Simulation summary

A 2D sheet of Ga2AsI [Cm, no. 8] (1-layer-thick film) was studied in PBEsol+D3(BJ) (remark: doubtful), where its valence band maximum below the vacuum level equals 4.53 eV. Within DFT-LDA, a B2NP(11-20) slab [R3m, no. 160] (d_slab = 5.8 Å) is found to have a valence band maximum below the vacuum level of 5.52 eV. A 2D sheet of ordered W0.5Mo0.5SSe [Cm, no. 8] (3L) was studied in DFT-LDA (remark: doubtful), where its valence band maximum below the vacuum level equals 5.19 eV. a LiGaSe2(11-20) slab [R3m, no. 160] (d_slab = 8.1 Å) was studied in DFT (PBE), where its valence band maximum below the vacuum level equals 5.75 eV. an YIn2GaN4(010) slab [Cm, no. 8] (d_slab = 8.9 Å) was studied in RPBE, where its valence band maximum below the vacuum level equals 4.21 eV. Within DFT-LDA, the (110) surface of antifluorite Na2Se [Fm-3m] (9.7 Å film) is found to have a valence band maximum below the vacuum level of 4.81 eV. Within DFT (PBE), the (110) surface of beta-Ga2O3 [C2/m] (9.0 Å film) (remark: doubtful: the cells may differ in a second way, such as a distortion that only some of them made, so their differences needn't come from the stated change) is found to have a valence band maximum below the vacuum level of 6.85 eV. a beta-Ag2Te(010) slab [P21/c, no. 14] (d_slab = 6.8 Å) was studied in DFT (PBE), where its valence band maximum below the vacuum level equals 4.82 eV. A 2D sheet of MgSn3O4 [Amm2, no. 38] (1-layer-thick film) was studied in LAK (remark: doubtful), where its valence band maximum below the vacuum level equals 5.56 eV. A 2D sheet of ordered In0.5Ga0.5Se [Pm, no. 6] (2L) was studied in PBE+D3(BJ), where its valence band maximum below the vacuum level equals 5.55 eV. Within DFT (PBEsol), an Y2O3(0001) slab [R-3c, no. 167] (d_slab = 12.7 Å) is found to have a valence band maximum below the vacuum level of 3.49 eV. A 2D sheet of SiS2 [P42/nmc, no. 137] (1-layer-thick film) was studied in DFT-LDA, where its valence band maximum below the vacuum level equals 5.73 eV. A film, in (11-20) orientation, of InN (roughly 7 Å in thickness, outermost In sites occupied by Al) was studied in RPBE, where its valence band maximum below the vacuum level equals 5.34 eV. The (0001) surface of α-quartz SiO2 [P3221] (9.1 Å film) was studied in PBEsol+D3, where its valence band maximum below the vacuum level equals 8.45 eV. When SiO2 (amorphous) is measured, the ionisation energy is 9.4 eV. A 2D sheet of BN was studied in DFT (r2SCAN), where its valence band maximum below the vacuum level equals 6.03 eV. Within DFT-LDA, an ordered Mg0.2Cd0.2Zn0.6S(11-20) slab [R3m, no. 160] (d_slab = 7.7 Å) is found to have a valence band maximum below the vacuum level of 6.34 eV.